{"compound": "diamond-cubic Ge", "space_group": "Fd-3m", "system": "O interstitial paired with a substitutional Si impurity, at the measured lattice, charge 0, Cs symmetry, local vibrational mode: the 2nd highest of 4", "method": "r2SCAN meta-GGA", "change in harmonic wavenumber when the defect's silicon-28 atom is replaced by silicon-30 [cm⁻¹]": -8.2, "harmonic ¹⁶O → ¹⁸O isotope shift for the defect O atom [cm⁻¹]": -8.4}
{"compound": "zinc-blende ZnSe", "space_group": "F-43m", "system": "vacancy on the Se sublattice paired with a substitutional Li impurity at the Zn site, charge +1, C3v symmetry, local vibrational mode: the only one, 2-fold degenerate", "method": "r2SCAN meta-GGA", "remark": "the structure may be metastable in r2SCAN", "harmonic frequency shift on replacing the defect's ⁷Li with ⁶Li [cm⁻¹]": 32.7}
{"compound": "alpha-Al2O3", "space_group": "R-3c", "system": "substitutional N impurity at the O site paired with a substitutional Ga impurity at the Al site, charge +4, C1 symmetry, local vibrational mode: the highest of 2", "method": "r2SCAN meta-GGA", "remark": "its lab check passed, but had no case like this", "harmonic wavenumber shift Δν for ¹⁵N-for-¹⁴N substitution at the defect's nitrogen atom [cm⁻¹]": -20.2, "¹⁶O → ¹⁸O isotope shift of the harmonic frequency for an O atom 1.37 Å from the defect N atom [cm⁻¹]": -15.8}
{"compound": "zinc-blende GaAs", "system": "substitutional Zn impurity at the Ga site paired with a substitutional B impurity at the Ga site, charge -1, Cs symmetry, local vibrational mode: the 3rd highest of 3", "method": "r2SCAN meta-GGA", "change in harmonic wavenumber when the defect's boron-11 atom is replaced by boron-10 [cm⁻¹]": 21.7}
{"compound": "bixbyite Sc2O3", "system": "substitutional N impurity at the O site paired with a substitutional N impurity at the O site, charge +1, C2 symmetry, local vibrational mode: the only one, mainly a stretch of N-N", "method": "r2SCAN meta-GGA", "remark": "its lab check passed, but had no case like this", "harmonic wavenumber shift Δν for double ¹⁵N-for-¹⁴N substitution of the defect's two nitrogen atoms [cm⁻¹]": -37.2}
{"compound": "HfZrO4", "space_group": "Pc", "system": "N on O's site next to Si on Hf's site, polar orthorhombic phase, Hf and Zr in alternate (001) planes, charge -1, at a 4-fold site of O, C1 symmetry, local vibrational mode: the 3rd highest of 3", "method": "r2SCAN meta-GGA", "remark": "its lab check passed, but had no case like this", "change in harmonic wavenumber when the defect's silicon-28 atom is replaced by silicon-30 [cm⁻¹]": -2.3, "harmonic wavenumber shift Δν for ¹⁵N-for-¹⁴N substitution at the defect's nitrogen atom [cm⁻¹]": -4.6}
{"compound": "cubic Y2O3", "space_group": "Ia-3", "system": "vacancy of Y next to interstitial H, charge -2, C1 symmetry, local vibrational mode: the 2nd highest of 3 found about its light atoms, a bend or wag of H across its bond to O", "method": "r2SCAN meta-GGA", "¹⁶O → ¹⁸O isotope shift of the harmonic frequency for an O atom 0.97 Å from the defect H atom [cm⁻¹]": -1.5}
{"compound": "wurtzite ZnO", "system": "substitutional N impurity at the O site paired with a substitutional N impurity at the O site, charge -1, Cs symmetry, local vibrational mode: the highest of 3, shared by the defect's N and N", "method": "r2SCAN meta-GGA", "remark": "its lab check passed, but had no case like this; may lie within the host's longitudinal optical band", "harmonic wavenumber shift Δν for double ¹⁵N-for-¹⁴N substitution of the defect's two nitrogen atoms [cm⁻¹]": -15.8}